Crystal, Symmetry, Case, Theory, Result
BaPtZn, "P63/mmc, #194", "substitutional Rb on the Ba site, substitution level 1/8", r2SCAN+SOC, substitutional energy 1.5 eV
MnCo2PtNi4, "P-4m2, #115", -, PBEsol, net magnetic moment μ 1.1 μB per atom